Compound  Space group  Case  Theory  Remark  Isotropic ¹¹⁵In hyperfine coupling a [MHz]  Axial ¹¹⁵In hyperfine coupling b (A∥ = a + 2b) [MHz]
monoclinic InGaZnO4 (indium gallium zinc oxide)  #10  vacancy–Ga complex (V_{Zn}–Ga_{Zn}), Ga and Zn ordered in rows, charge 0, spin 1/2, about Cs symmetry, nucleus: In with 6 O at 2.13 to 2.24 Å, 2.22 Å from the atom with the most spin, mean of 2 alike  DD-PBE0 on HSE06 geometries  this charge is never the stable one; the isotropic part lacks core polarization  -165  1.19